Q: What does PBEsol give for BeZn2SeTe2 (space group P3m1, #156) (remark: doubtful)?
A: The static permittivity is 10.4.

Task: estimate the PBEsol result for weberite-type La3NbO7 (space group Pnma, #62).
Answer: static permittivity 31.9

Task: estimate the PBEsol result for the copper aluminum fluoride CuAlF4 (space group P-43m, #215) (P = 4 GPa) (remark: doubtful).
Answer: static permittivity 14.5

Q: What does PBEsol give for Mg8SeTe7 (space group Pmm2, #25)?
A: The static permittivity is 7.9.

Task: estimate the PBEsol result for the rubidium potassium cadmium oxide RbKCdO2 (space group I4mm, #107).
Answer: static permittivity 7.4

Q: What does PBEsol give for the lead cadmium selenide PbCdSe2 (space group I-42d, #122)?
A: The static permittivity is 12.4.

Task: estimate the PBEsol result for trigonal K2GeF6.
Answer: static permittivity 7.5

Q: What does PBEsol give for Li2ThBi2 intermetallic (space group P-3m1, #164) (remark: doubtful)?
A: The static permittivity is 26.6.